According to RPBE on r²SCAN geometries, Ru_B in ZrB₂ (P6/mmm) (Δμi ≤ 0 and vacancy E_f ≥ 0 as the only bounds on the rich limits, no limits from other compounds) (remark: not checked against measurements; may not be converged with the cell's size) has a solution energy (Zr-rich, Ru from bulk Ru) of 4.07 eV and a solution energy (B-rich, Ru from bulk Ru) of 5.56 eV. According to vdW-DF2, SiH3(NMe2) adsorbed on bare W(110) (coverage 0.88 per nm², intact) (remark: the same calculation in r2SCAN+rVV10 missed its lab check) has an adsorption energy (negative if bound) of -1.93 eV. At the transition-state theory on r²SCAN-D4//PBE0-D3(BJ) level, the gas-phase reaction SiMeCl3 + H2O → SiCl3(OH) + CH4 (remark: not checked against measurements; the barrier from the reactants' complex may be much higher) shows a log10 of the rate per molecule in s⁻¹ under 100 Pa of the co-reactant (200 °C) of -16.7, a log10 of the rate per molecule in s⁻¹ under 100 Pa of the co-reactant (300 °C) of -13.4 and a log10 of the rate per molecule in s⁻¹ under 100 Pa of the co-reactant (400 °C) of -11.0. According to rev-vdW-DF2//r²SCAN+rVV10, the reaction [C2H3O2]* + MoO2(acac)2 → acac* + [C2H3O2]MoO2(acac) (MoO2(acac)2 = bis(acetylacetonato)dioxomolybdenum) at a full inhibitor layer of acetic acid (bound by AcOH + NH2* → C2H3O2* + NH3; 4.3 per nm²), less one molecule per cell, on amorphous Si₃N₄ with 4.3×10¹⁴ cm⁻² NH₂ and 4.3×10¹⁴ cm⁻² NH (supercell area of 1.16 nm²) (remark: not checked against measurements; a higher saddle may lie on the way; a structure isn't fully relaxed; crowded by its periodic images; from a constrained structure, not a true saddle; its edge-sharing tetrahedra may be unusually reactive; one patch of a glass that a learned potential made; the slab has a lower form) has an activation barrier (from the adsorbed state) of 3.37 eV. According to r²SCAN+rVV10, an unsupported 6-cation-layer (001) slab cleaved from ferroelectric o-Hf₀.₅Zr₀.₅O₂ (Pca21) (polar axis c, Hf and Zr in alternate planes, 1×2 cell, with 2 × (OH⁻ added on the positive face and H⁺ added on the negative face), doped with 1 Si for Hf per 53 Å² cell, dopants in the middle layers) (remark: not checked against measurements; the doped film is only metastable) has a solution energy (taking up α-cristobalite and giving off monoclinic HfO2) of 1.292 eV per Si. According to BEEF-vdW on rescaled rev-vdW-DF2 geometries, substitutional Br at the Co site 2.1 Å below the Al/Co-terminated CoAl(110) surface (bromine relaxes away from the ideal site) (remark: the same calculation in rev-vdW-DF2 missed its lab check on pure metals; metastable, as a structure with a displaced host atom lies over 1 eV lower) has a substitution energy (Br taken from gaseous HBr minus ½ H2, Co returned to ferromagnetic solid Co) of 4.47 eV and a segregation energy (from the like site 4.1 Å deep, negative if this site is favored) of -1.38 eV. According to PBEsol + Boltzmann transport, Si-terminated RhSi(001) surface, MnP structure type, atomically flat and clean (cut leaving the top layer 0.93 Å over a (Rh) layer, smallest surface repeat unit) (remark: the same calculation in r2SCAN missed its lab check on pure metals) has a diffuseness 1 - p of electron scattering (share of drift momentum lost, 0 if specular) of 0.266, an added resistivity times thickness per surface of a thick film (averaged over current directions) of 35.98 μΩ cm nm, an added resistivity times thickness per surface of a thick film (current along [010]) of 4.48 μΩ cm nm, an added resistivity times thickness per surface of a thick film (current along [100]) of 67.50 μΩ cm nm, a diffuseness 1 - p of electron scattering (share of drift momentum lost, 0 if specular) (before relaxation) of 0.366 and an added resistivity times thickness per surface of a thick film (if it were fully diffuse) of 135.01 μΩ cm nm. At the ωB97M-V//ωB97X-D3(BJ) level, the gas-phase dissociative electron attachment e⁻ + (CF3)2CHOH → CF3CH(O)CF3⁻ + H (parent molecule: hexafluoroisopropanol) (remark: not checked against measurements) shows a thermochemical threshold energy at 0 K of 1.31 eV.